Simulation summary

Mn4Bi3LaO12 in Pm by r²SCAN+U → theoretical band gap 0.29 eV
K2SnCl4·H2O in Pnma, recoil-free γ-ray resonance absorption by tin-119 by DFT (r2SCAN) → isomer shift against CaSnO3 or SnO2 (Sn) 3.78 mm/s, quadrupole splitting (Sn) 1.08 mm/s, field gradient Vzz (Sn) -13.0 ×10²¹ V/m², field gradient's asymmetry (Sn) 0.04
GaNbF6 in R-3 by r²SCAN+SOC → valence spin splitting 0.00 meV, valence spin splitting coefficient α 0.00 eV Å, conduction spin splitting 0.00 meV, conduction spin splitting coefficient α 0.00 eV Å
Cu5(NH3)4(CN)6 in P21/c by r²SCAN+rVV10 → electrons per atom (filled shells, Cu 3d) 9.6, band centre from the valence band top (filled shells, Cu 3d) -1.74 eV, electrons per atom (filled shells, C 2p) 2.6, band centre from the valence band top (filled shells, C 2p) -4.36 eV, electrons per atom (filled shells, N 2p) 4.0, band centre from the valence band top (filled shells, N 2p) -5.68 eV
CaB4O7 in Pmn21 by r²SCAN shifted to the HSE06 gap → refractive index at long wavelengths 1.69, electronic permittivity 2.87, refractive index at 589 nm 1.70, birefringence at long wavelengths 0.003, birefringence at 589 nm 0.003, Abbe number 100
Ta3Ni2Pt3 in Immm by DFT (r2SCAN) → mean Bader charge (Ta) 1.33 e, mean Bader charge (Ni) -0.26 e, mean Bader charge (Pt) -1.15 e
Ca2La2Pd3 in R-3m by DFT (r2SCAN) → mean Bader basin volume (Ca) 16.9 Å³, mean Bader basin volume (La) 24.1 Å³, mean Bader basin volume (Pd) 34.3 Å³
Mg3B7O13F in R3c by r²SCAN+SOC → valence spin splitting 0.00 meV, conduction spin splitting 0.00 meV